Computed values

crystal  symmetry  method  elastic stiffness constant C$_{44}$ [GPa]  Poisson's ratio (Hill)  longitudinal acoustic velocity (polycrystalline average) [km/s]  isotropic aggregate V$_{S}$ [km/s]  Debye characteristic temperature from elastic data [K]
Mg3La3IrPd2  P-62m  PET-OMat-S (machine-learned potential)  29.87  0.348  3.618  1.745  203.1
trigonal ordered Sr$_{0.25}$Ca$_{0.75}$Au  P3m1, #156  PET-OMAD-S (machine-learned potential)  10.35  0.367  2.487  1.141  124.8